According to r2SCAN+rVV10 with PBEsol's Born charges and ε∞, Ruddlesden-Popper Ca2HfO4 ((001) film at -2% biaxial strain, space group Pbca, the ideal Ruddlesden-Popper cell's axes a ≤ b, single domain at 0 K and fixed strain) (remark: not checked against measurements) has a mean static permittivity of 17.6, a static permittivity normal to the film of 14.5, a static permittivity along a of 19.2, a static permittivity along b of 19.2 and a static permittivity along c of 14.5.
At the HSE06 on r2SCAN+rVV10 geometries level, polar orthorhombic (Pca21) HfO₂ with Si on 6.25% of the cation sites ((111) film at +2% biaxial strain, one quasi-random Hf30Si2O64 cell, lowest unconstrained path found for polarization reversal in 32 formula units) (remark: the polar phase is strongly distorted) shows a calculated band gap (at the transition state) of 6.1 eV.